DFT results

β-silicon nitride, boron–boron complex (BSi–BSi), charge -1, spin 1/2, about Cs symmetry, nucleus: N with 1 B at 1.60 Å and 2 Si at 1.73 Å, 2.7 Å from the atom with the most spin, mean of 2 alike by r2SCAN on HSE06 geometries => ¹⁴N quadrupole coupling constant e²qQ/h -2.58 MHz, atomic spin population (Voronoi partitioning) 0.017 electrons